Simulation summary

Q: What does the study of doping limits (r2SCAN+rVV10, against HSE06's band edges) give for Bi2TeS2 (R3m, no. 160)?
A: The n-type doping limit below the CBM is -0.16 eV and the p-type doping limit above the VBM is 0.22 eV.

Task: estimate the the study of doping limits (r2SCAN, against HSE06's band edges) result for InLiSi2O6 pyroxene.
Answer: n-type doping limit below the CBM 0.87 eV, p-type doping limit above the VBM 1.92 eV and doping limit (lesser of n-type and p-type) 0.87 eV